At the r²SCAN level, a neutral native In interstitial in RbInS2 (space group I4/mcm) (32 atoms/cell) shows a largest shift of a host atom of 1.392 Å.
At the r²SCAN level, a neutral native Pb interstitial in altaite (PbTe) (32 atoms/cell) shows a largest shift of a host atom of 0.355 Å.
At the GGA-PBEsol level, a neutral native Al interstitial in Ga2AlAs3 (space group P-4m2) (24 atoms/cell) shows a largest shift of a host atom of 1.833 Å.
At the PBE+D3(BJ) level, a neutral native Hf interstitial in Hf3S5Se (space group P3m1) (36 atoms/cell) shows a largest shift of a host atom of 0.156 Å.
At the PBE+D3(BJ) level, a neutral Li interstitial defect in Se (space group P3121) (27 atoms/cell) shows a largest shift of a host atom of 0.206 Å.
According to GGA-PBE, a neutral N interstitial in A15 Nb3Sn (space group Pm-3n) (32-atom cell) has a largest shift of a host atom of 0.114 Å.
According to GGA-PBEsol, a neutral native Cl interstitial in alpha-CsCl (space group Pm-3m) (32 atoms/cell) has a largest shift of a host atom of 0.644 Å.
At the GGA-PBEsol level, a neutral Cu interstitial defect in AlPO4 (space group I-4) (biaxial ε∥ = -1.5% on (001), 48 atoms/cell) shows a largest shift of a host atom of 0.185 Å.
At the r²SCAN level, a neutral native O interstitial in LaYH6O6 (space group P-6) (28 atoms/cell) shows a largest shift of a host atom of 1.026 Å.
At the GGA-PBE level, a neutral H interstitial in SnGe7 (space group Pmm2) (32-atom cell) shows a largest shift of a host atom of 0.481 Å.
According to GGA-PBEsol, a neutral Te interstitial in CdHg2SeTe2 (space group P3m1) (24-atom cell) has a largest shift of a host atom of 1.380 Å.
At the r²SCAN level, a neutral P-on-Se antisite (4-fold site) in NaPSe2 (space group C2/m) (32-atom cell) shows a largest shift of a host atom of 0.236 Å.
At the r²SCAN+D3(BJ) level, a neutral native Ge interstitial in ordered Sn0.5Ge0.5S2 (space group P3m1) (24 atoms/cell) shows a largest shift of a host atom of 0.361 Å.
At the GGA-PBEsol level, a neutral C interstitial defect in TiN (32 atoms/cell) shows a largest shift of a host atom of 1.285 Å.
At the GGA-PBE level, a neutral Cu interstitial in Hf2ZrTiO8 (space group Pmm2) (24-atom cell) shows a largest shift of a host atom of 0.095 Å.
At the r²SCAN level, a neutral native O interstitial in cubic SrTiO3 (space group Pm-3m) (40 atoms/cell) shows a largest shift of a host atom of 0.312 Å.
According to PBE+D3(BJ), a neutral Li interstitial defect in ordered W0.5Mo0.5S2 (space group P-6m2) (24 atoms/cell) has a largest shift of a host atom of 0.079 Å.
According to GGA-PBEsol, a neutral Si interstitial in orthorhombic PtSi (space group Pnma) (32-atom cell) has a largest shift of a host atom of 0.378 Å.
At the DFT-LDA level, a neutral H interstitial in SiGe5N8 (space group Pm) (28-atom cell) shows a largest shift of a host atom of 0.373 Å.
According to GGA-PBEsol, a neutral native Ge interstitial in Ti5Ge3 (space group P63/mcm) (32 atoms/cell) has a largest shift of a host atom of 0.158 Å.
At the GGA-PBEsol level, the neutral O vacancy (next to 2 Zr) in ordered Hf0.5Zr0.5O2 (space group P-4m2) (48 atoms/cell) shows a largest shift of a host atom of 0.175 Å.
At the GGA-PBE level, a neutral F interstitial in α-AlF3 (space group R-3c) (32-atom cell) shows a largest shift of a host atom of 0.106 Å.
At the GGA-PBE level, the neutral Si vacancy (site 3 of 5) in SnSi5C4Ge2 (space group P3m1) (36 atoms/cell) shows a largest shift of a host atom of 0.419 Å.
According to GGA-PBEsol, a neutral C interstitial in VSiC2 (space group P3m1) (32-atom cell) has a largest shift of a host atom of 0.428 Å.